First-principles data

Compound & System & Theory & Remark & Result \\
\hline
polar orthorhombic (Pca21) HfO2 with Mg on 6.25% of the cation sites and Ta on 12.5% of the cation sites & zero stress, single Hf26Ta4Mg2O64 SQS, single domain, axis 1 ∥ long axis, axis 3 ∥ P (fluorite reference) & LDA & not checked against measurements & 33 component of the piezoelectric stress tensor e -1.51 C/m2; 31 component of the piezoelectric stress tensor e -1.56 C/m2; 32 component of the piezoelectric stress tensor e -1.43 C/m2; 15 component of the piezoelectric stress tensor e -0.18 C/m2; 24 component of the piezoelectric stress tensor e 0.69 C/m2 \\
ZrO2:Ge (Pca2₁, Ge on 6.25% of cation sites) & (001)-oriented film, ε = -2% (biaxial), one Zr30Ge2O64 special quasirandom structure, monodomain, x1 along the long cell axis, x3 along P referenced to fluorite & r²SCAN & not checked against measurements & 33 component of the piezoelectric stress tensor e -1.13 C/m2; 31 component of the piezoelectric stress tensor e -1.68 C/m2; 32 component of the piezoelectric stress tensor e -2.26 C/m2; 15 component of the piezoelectric stress tensor e -0.21 C/m2; 24 component of the piezoelectric stress tensor e 0.97 C/m2 \\
w-GaN with Mg at 12.5% of the metal sites and charge-balancing vacancies at 4.17% of the N sites & σ = 0, monodomain, single SQS configuration, Ga42Mg6N46 & LDA & not checked against measurements; the gap is narrow, which makes responses unsure & 33 component of the piezoelectric stress tensor e 1.05 C/m2; 31 component of the piezoelectric stress tensor e -0.52 C/m2; 15 component of the piezoelectric stress tensor e -0.36 C/m2; effective e31 of a clamped film -0.83 C/m2 \\
wurtzite AlN alloyed with B at 8.33% of the cation sites & film orientation (0001), 0% biaxial strain, single quasi-random Al44B4N48 supercell, mono-domain & LDA & not checked against measurements & 33 component of the piezoelectric stress tensor e 1.58 C/m2; 31 component of the piezoelectric stress tensor e -0.63 C/m2; 15 component of the piezoelectric stress tensor e -0.31 C/m2; effective e31 of a clamped film -1.12 C/m2 \\